Simulation summary

With r2SCAN+rVV10, we obtain for Hf(NMe2)4 adsorbed on a free monolayer of MoS2 (molecular adsorbate, areal density 0.72 nm⁻²) a slab deformation energy of 0.00 eV, a deformation energy of the adsorbate of 0.43 eV, an interaction term of the adsorption energy, with adsorbate and surface in their deformed geometries of -1.16 eV and a nonlocal dispersion contribution to the adsorption energy of -0.80 eV. With r2SCAN+rVV10, we obtain for the reaction O-SiMe2(NMe2)* + H → O-SiMe(NMe2)(CH2)* + H2 (hydrogen abstraction by a radical; following O-H* + SiMe2(NMe2)2 → O-SiMe2(NMe2)* + HNMe2; the grafted Si is bonded to one O of the surface) on α-cristobalite SiO2(101) with 4.9 single Si-OH groups per nm² (1.63 nm² surface cell) (remark: not checked against measurements) an activation barrier from the adsorbed state of 0.30 eV, a transition-state energy relative to the separated reactants of 0.20 eV, a barrier for the back reaction of the adsorbed products of 0.42 eV and a max(Ej − Ei) over all states i and later states j of the reaction path, including the desorbed state of 0.30 eV. With a collision-limit estimate on PBE0-D3(BJ), we obtain for the gas-phase reaction [BH2(NEt2)]2 → 2 BH2(NEt2) (remark: not checked against measurements) an upper limit of log10 k∞ (k∞ in s⁻¹) at 200 °C of 11.2 and an upper limit of log10 k∞ (k∞ in s⁻¹) at 300 °C of 12.9. Calculations on the reaction Ge2H6(g) → GeH3* + GeH3* (dissociative adsorption) at the two atoms of one dimer (bare Si and bare Si) on otherwise Cl-covered Si(001) with a (2×1) reconstruction (2.36 nm² surface cell) with r2SCAN+rVV10 yield a ΔE_ZPE of the intrinsic activation barrier (adsorbed state → TS) of -0.02 eV, a zero-point energy correction to the transition-state energy relative to the separated reactants of -0.01 eV, a change in the pre-reaction adsorption energy on including ZPE of 0.01 eV and a ΔE_ZPE of the product state, referenced to the separated reactants of 0.07 eV. Calculations on the gas-phase reaction e + Ti(O)H2 → TiH2⁺ + O + 2e with rearrangement of the fragment ion with ωB97M-V//ωB97X-D3(BJ) (remark: not checked against measurements; unsure, as CCSD(T) disagrees) yield a thermochemical threshold at 0 K of 13.62 eV. Calculations on Ti in place of one Mo atom 4.4 Å below the Mo(110) surface with rev-vdW-DF2 (remark: this method missed its lab check on pure metals) yield a Ti-for-Mo substitution energy vs. solid titanium and molybdenum of -0.91 eV. Calculations on h-BN-like AlN constrained to flat layers with 25% cation-site B forming continuous columns along [0001] (relaxed lattice, Al36B12N48 simulation cell) with r2SCAN+rVV10 (remark: not checked against measurements) yield an a-axis length of 3.062 Å and a c of 4.461 Å. With optB88-vdW//rev-vdW-DF2, we obtain for Ru(0001) with adsorbed CO (remark: the same calculation in rev-vdW-DF2 missed its lab check) an adsorption energy, with more negative values meaning stronger binding of -1.99 eV and a formation energy referenced to gas-phase CH4, H2O and H2 of 0.65 eV. With HSE06 on r2SCAN geometries, we obtain for an H atom (of a hydroxyl; nearest O at 0.991 and 1.71 Å; its O has Ga at 1.87 Å (which has 4 O), In at 2.21 Å (6 O)) at interstitial H (charge +1; as a hydroxyl; nearest metals Ga at 2.4 Å, Ga at 2.5 Å, In at 2.5 Å, In at 2.6 Å and Zn at 3.3 Å) in glassy InGaZnO4 (remark: such values missed their lab check, which had only other elements; a learned potential made the glass) a ²H quadrupole coupling constant C_Q of 0.210 MHz and an asymmetry parameter η of the electric field gradient tensor of 0.13. Calculations on the reaction Rh(CH3C(O)CHC(CH2)O)(acac)2* → Rh(acac)2* + CH3C(O)CHC(CH2)O* on Si-terminated MnP-type RhSi(011) (axes b < a < c) (acac: acetylacetonate) with harmonic transition-state theory on optB88-vdW//rev-vdW-DF2 (remark: the same calculation in rev-vdW-DF2 missed its lab check on barriers; the barrier may be too low, as DFT didn't follow the whole path; the saddle is mainly another motion than the bond's breaking) yield a base-10 logarithm of the forward reaction rate constant in s⁻¹ at 200 °C of 0.4, a base-10 logarithm of the forward reaction rate constant in s⁻¹ at 300 °C of 2.6, a base-10 logarithm of the forward reaction rate constant in s⁻¹ at 400 °C of 4.1 and a log10 of the backward rate constant in site⁻¹ s⁻¹ at 300 °C and unit coverages of -11.1. Calculations on gaseous InMe2(dmae) (name: (2-dimethylaminoethoxo)dimethylindium) with ωB97X-D3(BJ) yield a largest C–In–O bond angle of 113 deg and a ∠N–In–O of 81 deg. With HSE06, we obtain for the F–Ti complex (F_O–Ti_Hf) in polar orthorhombic hafnium dioxide (Pca21, No. 29) (ground-state configuration in each charge state) (remark: the supercell may bias an open shell's anisotropy; not checked against measurements) a minimum principal component of the elastic dipole tensor for q = 0 (positive = expansive) of -3.7 eV, an intermediate eigenvalue of the elastic dipole tensor in charge state 0 (positive for lattice expansion) of -1.2 eV and a highest principal component of the elastic dipole tensor, P_max (charge state 0, positive for expansion of the host) of 0.6 eV. With HSE06, we obtain for the tetragonal polymorph of Hf0.5Zr0.5O2 (P42/nmc) with 12.5% of its cation sites taken by Y and 12.5% by Nb (zero stress, one Hf12Zr12Y4Nb4O64 special quasirandom structure (SQS)) (remark: not checked against measurements) a calculated VBM–CBM gap (counting any defect levels) of 4.9 eV. With r2SCAN, we obtain for the 12 non-hydroxyl O atoms (those within 4 Å of the defect) at interstitial H (charge -1; as a hydroxyl; nearest metals Zn at 2.4 Å, Ga at 2.4 Å, Ga at 2.9 Å, Ga at 3.1 Å and Ga at 3.6 Å) in a-GaZnO (Ga:Zn = 5:1) (remark: not checked against measurements; a learned potential made the glass; metals trap two of the electrons, and in HSE06 such forms are almost never as stable as charge +1; includes a lasting rearrangement of the glass; without the cell's charged background, about 0.2 eV higher per unit of positive charge) an initial-state ⟨EB(defect) − EB(no defect)⟩ for the O 1s level of the same atoms of -0.01 eV. Calculations on a slab model of the orthorhombic Pca21 ZrO2 (111) surface (free-standing, 2 cation layers) (polar axis [001], coverage of 4 H2O per 46 Å² on each face, with 1 H⁺ per 46 Å² shifted from the positive face to the negative face) with r2SCAN+rVV10 (remark: the same calculation in HSE06 missed its lab check; some molecules are loosely bound and turn easily; sensitive to the arrangement of H; the k-mesh can miss a band edge) yield an ionization energy from the bulk VBM at the positive polar surface of 6.19 eV and an ionisation potential from the bulk valence band maximum at the negatively polarised face of 5.54 eV. Calculations on a neutral C atom on Si's site in clean Si(001)-2×1, strained by −1.5% in its plane (2.29 nm² supercell) with r2SCAN+rVV10 yield a change in the cell's outward dipole (with C in the sixth atomic layer, from the slab with C in the ninth atomic layer) of 0.00 e Å. With transition-state theory with Eckart tunneling on PW6B95-D3(BJ)//ωB97X-D3(BJ), we obtain for the gas-phase reaction HfCpCl3 + Si(NH2)4 → Hf(NH2)Cl3 + Si(NH2)3(cyclo[CHCHCHCHCH]) (second reactant: a molecular model of an amino group; surface modeled: silicon nitride) (remark: not checked against measurements; another of the model's groups binds in the highest saddle, which may lie too low) a common logarithm of the high-pressure limiting rate coefficient in cm³ molecule⁻¹ s⁻¹ at 100 °C of -29.1, a common logarithm of the high-pressure limiting rate coefficient in cm³ molecule⁻¹ s⁻¹ at 200 °C of -26.5, a common logarithm of the high-pressure limiting rate coefficient in cm³ molecule⁻¹ s⁻¹ at 300 °C of -24.9 and a common logarithm of the high-pressure limiting rate coefficient in cm³ molecule⁻¹ s⁻¹ at 400 °C of -23.7. With optB88-vdW//rev-vdW-DF2, we obtain for the decomposition of surface-bound SiCl2(CH3)2 to surface-bound SiCl(CH3)2 and chlorine adatom on Ir(111) (remark: not checked against measurements) a surface reaction energy ΔE, each adsorbate in its own cell of -1.07 eV. Calculations on a surface Zn atom (bonded to 4 O; 1.3 Å below the adsorbate-free surface's top heavy atom; one of 2 alike) beside reacted acetylacetone (enol) (split into C5H7O2 (on Zn) and H (on O)) on hydroxylated (0001) surface of wurtzite ZnO with 5.6 bridging OH groups per nm² (adsorbed at a surface density of 0.92 × 10¹⁴ per cm²) with r2SCAN ΔSCF on r2SCAN+rVV10 geometries (remark: the slab has an unscreened polarization field; the slab's own field lowers the top's lines by roughly 0.2 eV against the substrate's; other products may be lower) yield a binding energy offset of the zinc 2p3/2 photoemission peak from the substrate's own peak of 0.45 eV and a ΔBE_initial(Zn 2p3/2) vs. substrate peak of 0.27 eV. Calculations on a parallel bilayer of WS2 on MoS2 midway between AbA BcB and AbA CaC stacking (stacking labeled bottom to top, anions in uppercase, strained to a common lattice constant, applied out-of-plane field D/ε0, positive upward, fixed atomic positions) with r2SCAN+rVV10 (remark: not checked against measurements) yield a total energy minus that of AbA BcB stacking in an applied vertical field of 2 V/nm of 13.19 meV per unit cell. With B3LYP-D4/C-PCM, we obtain for the third intermediate in the aqueous cleavage of the Si-O bond of SiF3-OSiH3 (a cluster model of SiO2) by H3PO4 (3 further explicit waters, etchant at 1 mol/L, associative path; at this point: adduct) a Si–O(leaving group) distance of 1.867 Å. With scalar-relativistic r2SCAN, we obtain for the Rh + Ir system (two neutral atoms in free space) (lowest of the calculated electronic states) a gap from the lowest to the next electron configuration found with the atoms 1.5 Å apart of 0.49 eV, a gap from the lowest to the next electron configuration found with the atoms 1.6 Å apart of 0.30 eV, a gap from the lowest to the next electron configuration found with the atoms 1.8 Å apart of 0.15 eV, a gap from the lowest to the next electron configuration found with the atoms 2 Å apart of 0.20 eV and a gap from the lowest to the next electron configuration found with the atoms 2.2 Å apart of 0.39 eV. Calculations on one Pt atom on free-standing pristine monolayer GaS with rev-vdW-DF2 on r2SCAN+rVV10 geometries (remark: not checked against measurements) yield a through-sheet diffusion barrier from the deepest site of 2.41 eV. With transition-state theory on r2SCAN+rVV10, we obtain for the reaction MoO2Cl2 → MoO2Cl* + Cl* at a full inhibitor layer of bis(dimethylamino)dimethylsilane (bound by SiMe2(NMe2)2 → SiC4H12N* + C2H6N*; 1.3 per nm²) on bare W(110) slab (1.48 nm² surface unit cell, gas-phase pressure of 10 Pa) (remark: not checked against measurements; an upper limit; other bonds change too; with estimated vibrations) a log₁₀ of the net reaction rate per surface site (s⁻¹) at 250 °C, side reactions ignored of 4.2, a log₁₀ of the net reaction rate per surface site (s⁻¹) at 400 °C, side reactions ignored of 4.2 and a log₁₀ of the net reaction rate per surface site (s⁻¹) at 550 °C, side reactions ignored of 4.1.